DFT results

r2SCAN+rVV10 gives the band of the rock of NH2 bonded to Si (the 3rd highest in wavenumber of 3 such; one mode per cell) at the reacting site after the step N-H* + Hf(NMe2)4 → N-Hf(NMe2)3* + HNMe2 on β-Si3N4(0001) with 6.0 NH2 and 6.0 NH per nm² (1.5 nm² cell) (remark: not checked against measurements; the product may have lower forms; less sure, as it couples to atoms that were held) an infrared intensity (per cell, field normal to the surface) of 1.7 km/mol.

PBEsol gives the band of the Si-O stretch of O bonded to Hf and Si (mixed with the bend of OH bonded to Hf and Si; one mode per cell) at the reacting site after the step O-HfCl3* + N2H4 → O-HfCl2(NHNH2)* + HCl (earlier: HfCl4 binds at O-H and loses Cl as HCl) on α-cristobalite SiO2(101) with 4.9 single silanols per nm² (1.6 nm² cell) (remark: not checked against measurements; the product may have lower forms) an infrared intensity (per cell, field normal to the surface) of 120 km/mol.

rev-vdW-DF2 gives the band of the scissor of BH2 bonded to two Si (one mode per cell) at the reacting site after the step BH3(g) + H* → BH2* + H2(g) (at a surface Si atom) on (2×1) phase of H-covered Si(001) (2.4 nm² surface cell) (remark: not checked against measurements; the product may have lower forms) an infrared intensity (per cell, field normal to the surface) of 5.0 km/mol.

PBEsol gives the band of the bend of PH bonded to two In and P (the higher in wavenumber of 2 such; 4 modes per cell) on InP(100)-(2×2), ending in P dimers with one H each (1.4 nm² cell) (remark: not checked against measurements) an infrared intensity (per cell, field normal to the surface) of 1.2 km/mol.